Simulation summary

Al1 Ir1 Y1 (Imma), substitutional Zn on the Al site (Zn_Al), 12.5% Zn | PBE | near-Fermi-level density of states (DOS, window half-width ≈ 0.4 eV) 0.623 states/eV per atom
GeSi3C3Sn (P3m1), P substituting for Si (next to 1 C), 1 in 12 | PBE | near-Fermi-level density of states (DOS, window half-width ≈ 0.4 eV) 0.181 states/eV per atom
Fe (Fm3̄m), neutral Fe interstitial (Feᵢ), 27-atom cell | PBEsol (remark: doubtful) | near-Fermi-level density of states (DOS, window half-width ≈ 0.4 eV) 1.347 states/eV per atom | spin polarisation in the vicinity of the Fermi level -4.89 % | net magnetic moment of the simulation cell (spin only) 4.43 μ_B | maximum local spin moment 1.816 μ_B
Mo1 N2 Nb1 (P6̄m2), neutral Mo-site vacancy (V_Mo), 36-atom cell | r2SCAN+rVV10 | near-Fermi-level density of states (DOS, window half-width ≈ 0.4 eV) 0.193 states/eV per atom
MoSi7C8 (R3m), N substituting for C (site 1 of 8), 12.5% N | PBE | near-Fermi-level density of states (DOS, window half-width ≈ 0.4 eV) 0.196 states/eV per atom
C2 Ge1 Si2 Sn1 (I4̄m2), substitutional P on the Sn site (P_Sn), 1 in 5 | LDA | near-Fermi-level density of states (DOS, window half-width ≈ 0.4 eV) 0.122 states/eV per atom
HfZrTiN3 (P3m1), neutral Hf vacancy, 24-atom cell | PBE | near-Fermi-level density of states (DOS, window half-width ≈ 0.4 eV) 0.313 states/eV per atom
As1 Ga1 Mo1 (I4mm), substitutional Pb on the Mo site (Pb_Mo), 20% Pb | r2SCAN | near-Fermi-level density of states (DOS, window half-width ≈ 0.4 eV) 0.442 states/eV per atom
C1 Nb2 (P3̄m1), substitutional S on the C site (S_C), 16.7% S | PBE | near-Fermi-level density of states (DOS, window half-width ≈ 0.4 eV) 0.482 states/eV per atom
Au1 Th1 (Cmcm), substitutional Zr on the Th site (Zr_Th), 1 in 12 | PBEsol | near-Fermi-level density of states (DOS, window half-width ≈ 0.4 eV) 0.985 states/eV per atom
Co3 Ir3 Mo1 Ti1 (Pm) | r2SCAN | near-Fermi-level density of states (DOS, window half-width ≈ 0.4 eV) 0.715 states/eV per atom
N3 Ta2 V1 (P6̄), substitutional Hf on the Ta site (Hf_Ta) (6-fold site), 16.7% Hf | PBEsol | near-Fermi-level density of states (DOS, window half-width ≈ 0.4 eV) 0.166 states/eV per atom
Pb3 Sr1 (Pm3̄m) | r2SCAN (remark: doubtful) | near-Fermi-level density of states (DOS, window half-width ≈ 0.4 eV) 0.428 states/eV per atom
C1 Hf2 N1 (P3̄m1), substitutional Bi on the Hf site (Bi_Hf), 1 in 18 | r2SCAN | near-Fermi-level density of states (DOS, window half-width ≈ 0.4 eV) 0.277 states/eV per atom
N5 Ta2 W3 (P6̄m2), substitutional C on the N site (C_N) (next to 6 Ta), 6.67% C | PBEsol | near-Fermi-level density of states (DOS, window half-width ≈ 0.4 eV) 0.371 states/eV per atom
S2 V1 (P6₃/mmc), neutral F at an interstitial site (Fᵢ), 24-atom cell | PBE+D3(BJ) | near-Fermi-level density of states (DOS, window half-width ≈ 0.4 eV) 0.463 states/eV per atom | spin polarisation in the vicinity of the Fermi level -10.78 % | net magnetic moment of the simulation cell (spin only) 3.461 μ_B | maximum local spin moment 0.761 μ_B
Al11 Nb2 W2 Zn1 (Cm), close pair | r2SCAN | near-Fermi-level density of states (DOS, window half-width ≈ 0.4 eV) 0.227 states/eV per atom | pair association energy (negative favors association) 0.184 eV
Cu1 Ti1 (P4/nmm), neutral Cu-site vacancy (V_Cu), under -1.5% of biaxial strain in the (001) plane, 32-atom cell | LDA | near-Fermi-level density of states (DOS, window half-width ≈ 0.4 eV) 0.599 states/eV per atom
Mo1 Ta1 (Cmmm), substitutional Fe on the Mo site (Fe_Mo), 25% Fe | PBE | near-Fermi-level density of states (DOS, window half-width ≈ 0.4 eV) 0.793 states/eV per atom | spin polarisation in the vicinity of the Fermi level 12.39 % | net magnetic moment of the simulation cell (spin only) 1.002 μ_B
Hf1 Se4 Te2 Ti1 Zr1 (Cm) | r2SCAN+D3(BJ) | near-Fermi-level density of states (DOS, window half-width ≈ 0.4 eV) 0.200 states/eV per atom | mixing energy relative to Hf₂ZrSe₄Te₂ and Ti₂ZrSe₄Te₂ in the C2/m structure 5.173 meV per atom
O4 Pt1 Rh1 (Cmmm), neutral O-site vacancy (V_O) (next to 2 Pt and 1 Rh), 24-atom cell | PBE | near-Fermi-level density of states (DOS, window half-width ≈ 0.4 eV) 0.629 states/eV per atom
Ge | r2SCAN | near-Fermi-level density of states (DOS, window half-width ≈ 0.4 eV) 0.016 states/eV per atom
NiAs-type ZrTe, (112̄0)-oriented surface, 5.5 Å film | LDA | near-Fermi-level density of states (DOS, window half-width ≈ 0.4 eV) 0.711 states/eV per atom
Nb1 S2 Se2 W1 (P3m1), substitutional Sb on the Se site (Sb_Se) (next to 3 Nb), 25% Sb | PBE+D3(BJ) | near-Fermi-level density of states (DOS, window half-width ≈ 0.4 eV) 0.339 states/eV per atom